Simulation summary

When an O atom (bonded to 2 Al at 1.79 to 1.80 Å and 1 Ga at 1.90 Å; 1.3 Å into the amorphous Al2O3 from the interface) in a stack of amorphous Al2O3 on amorphous In3GaZn2O8 is calculated with HSE06 ΔSCF (remark: atoms' shifts narrowly missed their lab check; one small model of the interface), the oxygen 1s binding energy minus its average over the interior of the amorphous Al<sub>2</sub>O<sub>3</sub> layer is 0.41 eV. We ran HSE06//r2SCAN+rVV10 on the removal of one surface atom as GaCl3(g) on initially bare GaAs(110), after adsorbing 3.0 Cl per nm² (1.35 nm² cell) (remark: not checked against measurements; a rebuilt layer, which a real surface needn't reach; an upper bound) and found that its energy required for removal at the least strongly held site found, any ligands being taken from the surface is 3.84 eV. We ran HSE06 ΔSCF on r2SCAN+rVV10 geometries on a surface O atom (bonded to H and Si, and to In of the adsorbate; donating an H bond to O; level with the adsorbate-free surface's top heavy atom) beside the adsorbed product of the step O-H* + InMe3 → O-InMe2* + CH4 on SiO<sub>2</sub>(10-10) (α-quartz) hydroxylated with 7.6 vicinal silanols per nm² (θ = 0.76 nm⁻²) (remark: its lab check passed, but had no case like this; the product may have lower forms) and found that its O 1s core ionization energy (relative to the vacuum level of the surface with no adsorbate, calibrated using one experimental peak) is 538.73 eV and its XPS chemical shift of O 1s from the substrate component is 0.64 eV. We ran hybrid DFT (HSE06) on C on O's site next to Ca on Al's site in alpha-Al2O3 (R-3c) (charge 0, spin 1/2, about C1 symmetry, nucleus: Al with 6 O at 1.84 to 2.02 Å, 2.56 Å from the atom with the most spin) (remark: this charge is never the stable one; the isotropic part lacks core polarization) and found that its ²⁷Al isotropic hyperfine coupling constant is 18.3 MHz and its b(²⁷Al) = (A<sub>∥</sub> − A<sub>iso</sub>)/2 is 1.37 MHz. When N on O's site next to Ti on Hf's site in HfZrO4 (Pc) (polar orthorhombic phase, Hf and Zr in alternate (001) planes, charge +3, on the O site with 2 Hf at 2.04 to 2.13 Å and 1 Zr at 2.17 Å, atom: O with 1 N at 1.45 Å, 1 Ti at 1.99 Å, 1 Zr at 2.42 Å and 1 Hf at 2.77 Å, 1.5 Å from the defect) is calculated with DFT (r2SCAN), the ground-state partial charge on oxygen from Bader analysis is -0.84 e and the Δq<sub>Bader</sub>(O) relative to the pristine bulk is 0.48 e. When gaseous ScH(NEtMe)2 (name: bis(ethylmethylamido)hydridoscandium) is calculated with ωB97X-D3(BJ), the vibrational zero-point energy is 6.164 eV. When the reaction Y-O + H2 → Y-H + H-O of one molecule with one Y-O bond in glassy Y<sub>2</sub>O<sub>3</sub> (single representative site, r(Y–O) = 2.29 Å, 6 O on the attacked Y, 4 Y on the leaving O, angles to the bond 99°/114°/120°) is calculated with r2SCAN+rVV10 (remark: a learned potential made the glass; other bonds change too; the molecule splits at another bond first; the attacked bond doesn't fully break), the ZPVE contribution to the reaction energy ΔE<sub>r</sub> (w.r.t. the gas-phase reactant and guest-free glass) is 0.21 eV. When the step Si<sub>2</sub>H<sub>6</sub>* → SiH<sub>3</sub>SiH<sub>2</sub>* + H* on EtCp-precovered NiSi(111) (Ni/Si termination, 1.9 EtCp nm⁻²) (simulation cell of 1.54 nm² in the surface plane) is calculated with harmonic transition-state theory on RPBE//rev-vdW-DF2 (remark: any barrier to entering the layer is left out), the log10 of the reactive sticking probability at 300 °C, assuming no blocking by the layer is -8.6. When an O atom (bonded to 1 In and 2 Ga; 3.12 Å from the defect) at an O vacancy with one H 2.4 Å away (charge -1; as H on metal; the missing O was bonded to 2 In, 1 Ga and 1 Zn; the metals nearest to the vacant site are In at 1.5 Å, In at 1.8 Å, Zn at 2.6 Å, Ga at 2.9 Å and Zn at 3.7 Å) in a-InGaZnO (In:Ga:Zn = 5:1:3) is calculated with DFT (r2SCAN) (remark: such values missed their lab check; a learned potential made the glass; it may ionize in a larger cell; metals trap two of the electrons, and in HSE06 such forms are almost never as stable as charge +1), the ¹⁷O quadrupolar coupling constant C_Q is 5.20 MHz and the EFG asymmetry parameter η is 0.26. When ZrN (Fm-3m) (in shear on (110) along [1-10], other stresses relaxed) is calculated with DFT (r2SCAN) (remark: past the first instability in r2SCAN), the relative change in shear-plane spacing at 14% shear strain is 3.2 %, the relative change in shear-plane spacing at 17.5% shear strain is 5.2 %, the relative change in shear-plane spacing at 18.8% shear strain is 5.9 %, the relative change in shear-plane spacing at 21% shear strain is 7.2 % and the relative change in shear-plane spacing at 24.5% shear strain is 9.2 %. We ran binary-encounter-Bethe (BEB) theory on Hartree-Fock orbitals with an ωB97M-V threshold on gaseous Te(NH2)2 (name: diamidotellurium) (remark: this method missed its lab check) and found that its maximum total electron-impact ionization cross section is 10.1 Å². When an ordered monolayer of the carboxylic acid C12H22O2 (R-COOH → RCOO* + H*, R = undec-10-enyl, H* on a surface anion) on bare (10-10)-oriented GaN surface (coverage 4.06 molecules nm⁻², 2 per surface cell) is calculated with rev-vdW-DF2, the number of gauche defects in the tails is 0 per cell, the average number of bonds formed with the substrate is 1.5 per molecule and the mean d(O_mol–Ga_surf) is 1.95 Å. When Si on Ga's site at the Sb core of the 30° Shockley partial in GaSb (F-43m) (Burgers vector 1/6⟨112⟩, line along ⟨110⟩, glide plane (111), core structure: glide set, with its core atoms paired along the line, one defect per 17.3 Å of line) is calculated with DFT (r2SCAN) (remark: not checked against measurements; includes the potential of a charged line, which depends on the cell), the charge transition level ε(+1/-1) at the dislocation core, relative to the bulk VBM is 0.27 eV. When B on C's site with added H near the interface of SiO2 on the polar faces of 4H-SiC (6.4 Å into the 4H-SiC from interface 1, the Si face, (0001), of 4H-SiC against SiO2) is calculated with HISS (remark: one site in one model; the passivant doesn't stay bonded at the defect; the same calculation in HSE06 missed its lab check), the E<sub>t</sub> − E<sub>v</sub> (0/-2), 4H-SiC is 3.19 eV. We ran hybrid DFT (HSE06) on Sn on Zr's site in monoclinic ZrO2 (P21/c) (charge -1, spin 1/2, about C1 symmetry, nucleus: O with 3 Zr at 2.13 to 2.21 Å and 1 Sn at 2.32 Å, 2.32 Å from the atom with the most spin) (remark: this charge is never the stable one) and found that its ¹⁷O HFC principal value A<sub>ii</sub> (lowest in magnitude) is -89.8 MHz, its intermediate-magnitude principal value of the ¹⁷O hyperfine tensor is -90.2 MHz, its oxygen-17 hyperfine interaction tensor eigenvalue farthest from zero is -123 MHz and its core contribution to the ¹⁷O Fermi contact term is 7.83 MHz. We ran r2SCAN+rVV10 on wurtzite-structure Al<sub>0.75</sub>Sc<sub>0.25</sub>N containing 2.08 at.% magnesium and 2.08 at.% silicon relative to total cations (stress-free, single Al<sub>34</sub>Sc<sub>12</sub>SiMgN<sub>48</sub> special quasirandom structure, collective polarization reversal through the hexagonal-BN-like intermediate) (remark: not checked against measurements) and found that its ferroelectric switching barrier is 121.6 meV per formula unit, its energy offset of the reversed-polarization state from the starting state, without dopant migration is 8.1 meV per formula unit and its P<sub>s</sub> along c (ΔP/2) is 117.6 μC/cm2.